Calculated properties

[r2SCAN+rVV10] monoclinic CsBa₂SnS₄Cl (P2₁/c): density = 4.15 g/cc, energy relative to competing phases = -18 meV/atom, E_coh per atom = 4.35 eV per atom [measured: CsBa2SnS4Cl (β, tetragonal): density = 4.438 g/cm³ (calculated from X-ray cell)]
[PBEsol] trigonal LiNbWO₆ (P3): density = 6.51 g/cc
[r2SCAN] CdZr(BO3)2 (R-3): density = 4.86 g/cc, energy relative to competing phases = -4 meV/atom, E_coh per atom = 6.33 eV per atom
[r2SCAN+rVV10] BaCl2 (P-62m): density = 4.00 g/cc, energy relative to competing phases = -2890 meV/atom, E_coh per atom = 4.64 eV per atom [measured: BaCl2 (Pnma): density = 3.7 g/cm³, cohesive energy = 1282 kJ/mol (298 K, standard enthalpy of atomisation)]
[r2SCAN+rVV10] orthorhombic BaMgHF₃ (Cmc2₁): density = 4.39 g/cc, energy relative to competing phases = 25 meV/atom, E_coh per atom = 4.67 eV per atom
[r2SCAN] monoclinic BaB₃O₅(OH) (P2₁): density = 3.47 g/cc, energy relative to competing phases = 70 meV/atom, E_coh per atom = 6.18 eV per atom
[r2SCAN+rVV10] LiNbO3-type ZnTiO3 (R3c): density = 5.27 g/cc, energy relative to competing phases = 25 meV/atom, E_coh per atom = 5.71 eV per atom [measured: ZnTiO3 (R-3): density = 5.12 g/cm³ (298 K)]
[r2SCAN] tetragonal YB₆ (P4/mmm): density = 3.73 g/cc, density of states at the Fermi energy = 0.111 per eV per atom [measured: YB6 (CaB6 type, Pm-3m): density = 3.67 g/cm³]
[r2SCAN] hexagonal K₂AlNbO₅ (P6₃/mmc): density = 3.56 g/cc, E_coh per atom = 5.66 eV per atom
[r2SCAN] trigonal PbPtSe (P3₁21): density = 11.29 g/cc, E_coh per atom = 4.13 eV per atom, density of states at the Fermi energy = 0.318 per eV per atom
[r2SCAN+rVV10] TlBr3 (R-3m): density = 6.00 g/cc, energy relative to competing phases = 91 meV/atom, E_coh per atom = 2.18 eV per atom
[r2SCAN+rVV10] orthorhombic Tl₂CdSe₂ (Pmc2₁): density = 7.73 g/cc, E_coh per atom = 2.75 eV per atom